Crystal	Symmetry	System	Functional	Remark	Result
SiC	F-43m	N on C's site at the antiphase boundary on (110), after sliding sideways from the ideal structure, charge +1	HSE06 on r²SCAN geometries	not checked against measurements; the reference site may not be converged	E$_{seg}$ at the site nearest the fault plane, negative for binding 0.736 eV; E$_{seg}$ at the most stable site near the fault, negative for binding -0.059 eV
the gas-phase ion-pair formation e⁻ + Mo(EtCp)(CO)2(NO) → Mo(EtCp)(CO)(NO)⁻ + CO⁺ + e⁻	-	-	PBE0-D3(BJ)//ωB97X-D3(BJ)	not checked against measurements	reaction threshold energy from thermochemistry at 0 K 14.81 eV
N in place of one Si atom in the top plane of the Si/Ti-terminated C54-TiSi2(131) surface	-	shortest axis a, longest axis c, nitrogen relaxes out of the lattice site	rev-vdW-DF2	this method missed its lab check on pure metals; metastable, as a structure with a displaced host atom lies lower	substitution energy of N for Si (N referenced to gas-phase NH$_3$ minus 3/2 H$_2$, Si to solid Si) 0.75 eV; solute segregation energy (zero at the corresponding site 4.6 Å deep, negative where this site is more stable) -1.79 eV
gas-phase dissociative ionization e⁻ + Ru(chd) → Ru⁺ + chd + 2 e⁻	-	chd: 1,3-cyclohexadiene	CCSD(T)//ωB97X-D3(BJ)	not checked against measurements; a large triples correction; an atom's spin-orbit lowering may be too small	reaction threshold energy from thermochemistry at 0 K 9.73 eV